Crystal, Symmetry, System, Theory, Remark, Log10 of the defect's own diffusion coefficient in cm²/s at 300 °C (in the basal plane)
tungsten silicide, I4/mmm, silicon self-interstitial, PBEsol + transition-state theory with r2SCAN vibrations, the same calculation in r2SCAN missed its lab check on diffusion in compounds, -5.9